DFT results

Sr$_2$ZnIn$_8$ (No. 123); DFT (r2SCAN); ratio of absorption cross-section to particle volume for a small sphere suspended in water at wavelengths of 400 to 700 nm: 12 μm²/μm³; ratio of absorption cross-section to particle volume for a small sphere suspended in water at wavelengths of 700 to 1350 nm: 2.2 μm²/μm³